Simulation summary

Q: What does HSE06 hybrid DFT give for a C dangling bond (backed by three Si) with Al in place of the C near the interface of SiO2 on the polar faces of 4H-SiC (0.9 Å into the 4H-SiC from interface 2, the C face, (000-1), of 4H-SiC against SiO2) (remark: one site in one model; its depth differs with its charge)?
A: The net spin moment (charge state -2) is 0.00 μB, the length of the Al atom's shortest bond, to Si (charge state -2) is 2.349 Å and the intrinsic atomic orbital (IAO) charge of the Al atom (charge state -2) is -0.29 e.